DFT results

CaRu2BPb2 (P4/mmm, No. 123), on the lattice of CaRu2BGe2 by HSEsol -> calculated band gap 0.00 eV
AuBi2F8 (C2/m) by r²SCAN (remark: doubtful: it includes the strain energy of another functional's geometry) -> energy of formation -2.12 eV/atom
Y2ZrC3 (P-3m1) by AM05 -> density of states within about 0.2 eV of the Fermi level 0.611 states/eV per atom
NiIn2S4 (I-4, No. 82) by MACE-MPA-0 (machine-learned potential) -> lowest optical phonon at the zone centre (negative if imaginary) 74.30 cm⁻¹
Sc2TaC2 (C2/c, No. 15), -2% biaxial strain in the (001) plane by HISS+SOC -> calculated band gap 0.00 eV
Ti5Si (Cmmm) by GGA-PBEsol (remark: doubtful: it relaxed to a cell whose proportions differ from the given one's by over 8%) -> energy of formation -0.31 eV/atom
Au2CdSiS3Se (Cm) by GGA-PBEsol -> calculated smallest direct gap 0.927 eV
Nb2RuCo3 (R-3m, No. 166) by r²SCAN -> volume 13.2 Å³/atom